Calculations on a nearest-neighbor Vac_Ga–F_i pair in wurtzite GaN (space group P63mc, hexagonal) (spin state with total moment 2 μB for defect charge 0 and 1 μB for defect charge -1) with r2SCAN (remark: the same atoms are lower as another defect; the spin is unsure) yield a mass-weighted displacement ΔQ between the charge states (0/-1) of 1.36 amu^½ Å and a largest displacement of an atom between the charge states (0/-1) of 0.14 Å.
With DD-r2SCAN, we obtain for a Ni_i center in monoclinic HfO2 (spin state with total moment 0 μB for defect charge 0 and 1 μB for defect charge -1) (remark: one charge is never the lowest (negative U)) a mass-weighted displacement ΔQ between the charge states (0/-1) of 2.60 amu^½ Å and a largest displacement of an atom between the charge states (0/-1) of 0.19 Å.